{"formula": "Li2BeOF2", "sg": "Cmc21, orthorhombic", "xc": "PBE0", "calculated smallest direct gap [eV]": 8.55, "ρ_calc [g/cm3]": 2.39, "ΔE vs. competing phases [meV per atom]": 104}